DFT results

| Crystal | Symmetry | System | Method | Remark | Result |
|---|---|---|---|---|---|
| gas-phase protolysis Ti(CH3)(NH2)Cp2 + NH3 → Ti(NH2)2Cp2 + CH4 | - | - | r²SCAN-D4//ωB97X-D3(BJ) | the same calculation in ωB97M-V missed its lab check on activation energies | H(TS) − H(separated reactants) at 298 K on the singlet (S = 0) surface 129.0 kJ mol⁻¹ |
| initially bare monoclinic HfO2(-111), then modified (O replaced by 2 Br: 0.8 per nm²) | - | recoil ejection of HfBr from the surface, kick along the outward normal to the group HfBr as a whole with ligands that it shared with its neighbours, which has 6 Hf-O and 1 Br-Hf bonds to the surface and whose Hf lies 2.67 Å below the highest atom, 1.31 nm² cell at 0 K, one trajectory after a recoil of 20.61 eV, the departing fragment being the kicked atoms with any ligands that hung on them, less any that have broken away | r²SCAN molecular dynamics | - | rise of the departing fragment at a time of 14.54 fs 0.56 Å; rise of the departing fragment at a time of 29.54 fs 1.09 Å; rise of the departing fragment at a time of 43.29 fs 1.53 Å; rise of the departing fragment at a time of 60.76 fs 2.04 Å; rise of the departing fragment at a time of 78.48 fs 2.52 Å; rise of the departing fragment at a time of 99.48 fs 3.05 Å |
| M-phase (P21/c) HfO$_{2}$ (-111) film with 6 layers of metal ions and vacuum on both sides | - | H$_{2}$O-covered faces (2 per face), doped with 2 Gd on Hf sites and 1 O vacancy per 44 Å² cell, dopants in the topmost cation layer | r²SCAN+rVV10 | not checked against measurements | ECN_av(Gd) 6.0; mean Gd bond distance 2.286 Å; mean Bader charge q$_{B}$ of gadolinium 2.11 e; Gd–Gd nearest-neighbour separation 3.60 Å; shortest Gd–V_O distance 3.75 Å; mean per-bond change in bond vector at large distances from the dopants 0.00 Å |
| *BH$_{3}$ → *BH$_{2}$ + *H on (CH$_{3}$)$_{3}$CN*-precovered Mo(321), 3.0 (CH$_{3}$)$_{3}$CN* nm⁻² | - | periodic surface cell of 1.67 square nanometres | harmonic transition-state theory on RPBE//rev-vdW-DF2 | the layer rearranges into a lower form than its reference; the layer has a lower arrangement that the search missed; counts from the reactant's rearranged layer; the search may have missed a lower arrangement of the layer | log10(k$_{1}$/s⁻¹), forward step, T = 200 °C 13.0; log10(k$_{1}$/s⁻¹), forward step, T = 300 °C 13.1; log10(k$_{1}$/s⁻¹), forward step, T = 400 °C 13.1; log10 of the reverse rate constant in s⁻¹ at 300 °C, per site at unit coverages 6.5 |
| amorphous InGaZnO4 with 6.9 OH per nm² | - | C atom (in C6H16HfN2; bonded to 3 H and C; 0.6 Å below the adsorbate-free surface's top heavy atom) of the adsorbed product of the step O-H* + O-Hf(NEtMe)3* → (O)2Hf(NEtMe)2* + HNEtMe (earlier: Hf(NEtMe)4 binds at O-H and loses NEtMe as HNEtMe), coverage 0.86 per nm² | r²SCAN ΔSCF on r²SCAN+rVV10 geometries | its lab check passed, but had no case like this; one small patch, and a learned potential made the glass; the surface is metastable, as it has a lower form; the product may have lower forms | C 1s BE (vs. E$_{vac}$ of the adsorbate-free surface, one-point calibration to experiment) 289.58 eV |
| the gas-phase dissociative electron attachment e⁻ + ScCl3(py) → ScCl2(py)⁻ + Cl | - | py: pyridine | r²SCAN-D4//ωB97X-D3(BJ) | not checked against measurements; a ground state's spin is unsure | minimum energy thermochemically required for the reaction at 0 K 3.85 eV |
| alpha-Al2O3 | R-3c | Y on Al's site next to Zn on Al's site, in its lowest form at each charge | DFT-r2SCAN | the supercell may bias an open shell's anisotropy; not checked against measurements | gradient of formation energy against tensile biaxial strain, (001) plane, charge +1, p-type limit (E$_{F}$ at VBM) -460 meV/%; dE_f/dε for uniaxial stress ∥ [100] (ε > 0 in tension, q = +1, E$_{F}$ = E$_{VBM}$, min. over orientations) -176 meV/%; upper limit over orientations of the formation energy vs. tensile strain slope, uniaxial stress along [100], charge +1, Fermi energy at the valence band edge -146 meV/% |
| dangling bond of Ge3≡Ge• type near the Ge(001)/GeO$_{2}$ interface | - | 1.5 Å into the Ge from interface 2, total charge 0, reaction: Ge• + H2 → Ge-H + H | HISS | one path at one site in one model; not checked against measurements | reaction energy ΔE$_{r}$ with non-interacting reactants and non-interacting products 1.58 eV |
| alpha-GaN | - | Cu substitutional on Ga ($\mathrm{Cu_{Ga}}$), neutral defect with 2 unpaired electrons, concentration 1 × 10²⁰ cm⁻³, directionally averaged | r²SCAN + T-matrix and Boltzmann transport | this method missed its lab check; leaves out scattering by the defect's spin or reorientation; rough, as its electronic state depends on the k-points | lattice thermal conductivity κ$_{L}$ at 200 K 161 W m⁻¹ K⁻¹; lattice thermal conductivity κ$_{L}$ at 400 K 94.8 W m⁻¹ K⁻¹; lattice thermal conductivity κ$_{L}$ at 600 K 69.3 W m⁻¹ K⁻¹ |
| B_Si + H near the Si$_{4}$O$_{5}$N$_{2}$/Si(001) interface | - | distance from interface 1 into the Si: 7.7 Å | DFT-HSE06 | one site in one model; not checked against measurements | E$_{b}$(H) at constant q = -1 (vs. free H atom, E$_{b}$ > 0 means bound) 1.01 eV; binding energy relative to an isolated H atom with the Fermi level at the Si valence band maximum (positive = bound) 2.36 eV; E$_{bind}$ (isolated H atom reference, E$_{F}$ = E$_{V}$ + E$_{g}$/2 of Si, > 0 if bound) 1.80 eV; hydrogen binding energy referenced to the free atom for a Fermi level at the silicon conduction band edge (positive when bound) 1.23 eV |
| amorphous GaZnO_x (Ga/Zn = 1/1) | - | O atom (bonded to 2 Ga and 1 Zn; 3.28 Å from the defect) at interstitial H (charge -1; as a hydroxyl; nearest metals Zn at 2.5 Å, Ga at 2.6 Å, Ga at 2.6 Å, Zn at 2.7 Å and Zn at 2.9 Å) | DFT-r2SCAN | such values missed their lab check; a learned potential made the glass; metals trap two of the electrons | C_Q (e²qQ/h) of ¹⁷O 6.81 MHz; asymmetry parameter of the nuclear quadrupole interaction 0.34 |
| Pca2_1 Hf$_{0.5}$Zr$_{0.5}$O$_{2}$ (111) slab in vacuum (5 cation layers) | - | each surface takes up 1 O as peroxide per 45 Å² cell, polar direction c, Hf and Zr ordered in alternate layers | r²SCAN+rVV10 | not checked against measurements; it may have no barrier to the lower form; only metastable | E$_{vac}$ at the face with positive polarisation charge referenced to E$_{vac}$ at the face with negative polarisation charge -1.89 eV; shift in bulk-based ionization potential from the bare-slab value (averaged over both surfaces) 0.14 eV |
| V_GaH_2 complex near the Al$_{2}$SiO$_{5}$/GaN(0001) interface | - | in the GaN, 3.5 Å away from interface 1 with Al$_{2}$SiO$_{5}$, gallium face (0001) | HISS | one site in one model; a metastable level in HSE06; a broken-symmetry spin state; the same calculation in HSE06 missed its lab check | E$_{t}$ − E$_{v}$ (+1/0), GaN 1.07 eV |
| BN | F-43m | Cu on B's site, charge 0, spin 1, about C2v symmetry, nucleus: Cu with 4 N at 1.79 to 1.82 Å, part of the defect and with the most spin | r²SCAN on HSE06 geometries | - | net spin within the atom's Voronoi cell 0.754 electrons |
| cleavage of the Si-N bond in Si(OH)$_{3}$-NHSiH$_{3}$ (a Si3N4 model cluster) by aqueous F⁻ | - | with 2 extra explicit water molecules and 1 M etchant, via an associative route | ωB97M-V/SMD//B3LYP-D4 | this method missed its lab check | electronic energy of the third intermediate (an adduct) with respect to the isolated reactants -31.4 kJ mol⁻¹; TS4 electronic energy relative to infinitely separated reactants (Si-N bond scission) -28.3 kJ mol⁻¹; E$_{elec}$(PC) rel. to isolated reactants -70.5 kJ mol⁻¹ |
| amorphous multicomponent oxide with In, Ga and Zn cations in a mole ratio of 2:1:1 | - | O atom (bonded to 4 In; 3.50 Å from the defect) at an O vacancy (charge 0; the missing O was bonded to 1 In and 2 Ga; nearest metals Ga at 1.1 Å, Ga at 1.7 Å, In at 2.6 Å, In at 3.0 Å and Zn at 3.3 Å) | HSE06 on r²SCAN geometries | such values missed their lab check; a learned potential made the glass; the sign means little, as η is near 1 | C_Q (e²qQ/h) of ¹⁷O 2.13 MHz |
| gaseous Cu(nacnac)(N2)⁺ | - | doublet, cation of: (N,N'-dimethyl-2,4-pentanediiminato)(dinitrogen)copper | ωB97X-D3(BJ) | - | zero-point energy E$_{ZP}$ 5.480 eV |
| product complex of the gas-phase protolysis Ru(MeCp)2 + N2H4 → Ru(NH2NH)(MeCp) + MeCpH | - | singlet; MeCpH: 1-methylcyclopentadiene | r²SCAN-D4//ωB97X-D3(BJ) | not checked against measurements | H$_{rel}$ (298 K, separated reactants as zero) 89.6 kJ mol⁻¹ |
| monoclinic ZrO2 | P21/c | Sc on Zr's site next to Sc on Zr's site, charge 0 | DFT-r2SCAN | - | Bader charge of one O atom 0.6 Å from the defect center -0.70 e; Bader charge of one O atom 1.8 Å from the defect center -0.76 e; Bader charge of one O atom 2.4 Å from the defect center -1.30 e; Bader charge of one O atom 2.5 Å from the defect center -1.34 e; Bader charge of one O atom 2.8 Å from the defect center -1.37 e; Bader charge of one O atom 2.9 Å from the defect center -1.31 e |
| RuO$_{2}$ | #136 | rutile type, shear system (010)[001], other stress components held at zero | DFT-r2SCAN | run without spin, though a magnetic state lies lower at the highest stress | τ$_{true}$ at shear strain γ = 21% 24.2 GPa; τ$_{true}$ at shear strain γ = 24.5% 27.2 GPa |
| C-doped AlAs (F-43m, 6.8×10²⁰ cm⁻³, 3.12% of Al sites substituted) | - | periodic neutral impurities, r2SCAN lattice of the undoped host, spin-orbit coupling neglected | DFT-r2SCAN | not checked against measurements | total magnetization per dopant atom 0.68 μ_B; C magnetic moment 0.10 μ_B; contribution of C's neighbours to the magnetic moment 0.13 μ_B |
| monoclinic Ga$_{2}$O$_{3}$ | - | C substitutional on O ($\mathrm{C_{O}}$), threefold O site bonded to two tetrahedral Ga, defect charge -1, open shell with 1 unpaired electron | DFT-r2SCAN | - | interatomic separation r(C-Ga) for the 2 Ga atoms closest to C 1.87 Å; C–Ga bond-stretching force constant (2 nearest Ga neighbours) 17.2 eV/Å²; 3rd shortest C–Ga interatomic distance 1.90 Å; C–Ga bond-stretching force constant k (3rd closest Ga atom) 15.2 eV/Å² |
| interstitial oxygen in amorphous indium gallium zinc oxide (In:Ga:Zn = 2:1:3) | - | at a site where it rests at charge 0 as a peroxide ion, with O bonded to Zn at 1.95 Å, Zn at 2.13 Å, In at 2.24 Å, and O bonded to Zn at 2.02 Å, Ga at 2.16 Å, Zn at 2.47 Å, Fermi level at the conduction band minimum, against ½O2 | DD-PBE0 | a learned potential made the glass; not checked against measurements, and a related check on crystals missed; one site in one model | formation energy in charge state -2 -1.51 eV |
| the aqueous equilibrium [La(SO4)(H2O)8]⁺ + SO4²⁻ ⇌ [La(SO4)2(H2O)7]⁻ + H2O | - | ligand, in any protonation state: sulfate | PBE0-D3(BJ)/SMD//B3LYP-D4 with no outer waters | the same calculation in ωB97M-V/SMD missed its lab check; the method's mean absolute error on like measurements is 10.0 log units | log₁₀ K$_{bind}$ (25 °C) 7.5 |
| amorphous multicomponent oxide with In, Ga and Zn cations in a mole ratio of 1:4:1 | - | no defects, quench #6 | HSE06 ΔSCF on r²SCAN geometries | such values missed their lab check; a learned potential made the glass | change in mean BE(O 1s) − mean BE(In 3d) vs. crystalline In$_{2}$O$_{3}$ 0.26 eV; Δ(ΔBE) vs. crystalline β-Ga$_{2}$O$_{3}$ (mean O 1s BE minus mean Ga 2p BE) -0.12 eV; change in mean BE(O 1s) − mean BE(Zn 2p) vs. crystalline ZnO -0.08 eV |
| Ru(0001)-p(2×2)-O (θ = 1/4, hcp sites) | - | surface Ru atom (bonded to 9 Ru, and to O of the adsorbate; 1.2 Å below the adsorbate-free surface's top heavy atom) beside intact adsorbed SO2, surface coverage 0.99 nm⁻² | RPBE ΔSCF on r²SCAN+rVV10 geometries | - | BE(Ru 3d5/2) relative to the Fermi edge with single-line experimental calibration 279.74 eV; Ru 3d5/2 core-level shift with respect to the substrate line -0.25 eV |
| SiN(C(CH$_{3}$)(NCH$_{3}$))(CH$_{3}$) on the CoSi$_{2}$(110) surface terminated by both Co and Si | - | - | rev-vdW-DF2 | this method missed its lab check | formation energy ΔE$_{f}$ with respect to gaseous CH$_{4}$, NH$_{3}$, SiH$_{4}$ and H$_{2}$ 2.27 eV |
| 1T-HfS2 | P-3m1 | interstitial Pt | r²SCAN+rVV10 | this charge state isn't settled | distance between Pt and its nearest neighbor S in the +2 charge state 2.40 Å |
| amorphous multicomponent oxide with In, Ga and Zn cations in a mole ratio of 3:1:1 | - | O atom (bonded to 2 In and 1 Zn; 3.31 Å from the defect) at an O vacancy (charge 0; the missing O was bonded to 2 In and 1 Ga; nearest metals In at 1.4 Å, Ga at 1.8 Å, In at 2.9 Å, In at 3.3 Å and Zn at 3.5 Å) | DFT-r2SCAN | such values missed their lab check; a learned potential made the glass; includes a lasting rearrangement of the glass | C_Q (e²qQ/h) of ¹⁷O 4.64 MHz; asymmetry parameter of the nuclear quadrupole interaction 0.65 |
| Zn replacing Hf near the interface of an amorphous HfO$_{2}$ layer on amorphous InGa$_{3}$Zn$_{2}$O$_{8}$ | - | a-HfO$_{2}$ side, 0.9 Å from interface 2, site with 6 O nearest neighbors | TASK | one site in one model; involves a charge at which the stack's own anions bond to each other; the same calculation in HSE06 missed its lab check | U_eff (q = -1) -0.18 eV |
| amorphous In-Ga-Zn oxide (In:Ga:Zn = 2:3:1) | - | In atom (neighbours O at 2.11, 2.12, 2.17, 2.27 and 2.30 Å; H at 1.98 Å; nearest metal In at 3.18 Å; 1.97 Å from the defect) at an O vacancy holding one H (charge +1; as H on metal; the missing O was bonded to 3 In; nearest metals In at 2.0 Å, In at 2.1 Å, In at 2.4 Å, Ga at 3.1 Å and Zn at 3.3 Å) | HSE06 on r²SCAN geometries | such values missed their lab check, which had only other elements; a learned potential made the glass | quadrupole coupling constant C_Q of ¹¹⁵In -218 MHz; asymmetry parameter of the nuclear quadrupole interaction 0.67 |
| TaAl$_{3}$ | #139 | D0₂₂ structure, at a hydrostatic pressure of 8 GPa | RPBE | - | cell length a 3.811 Å; unit-cell edge length c 8.444 Å |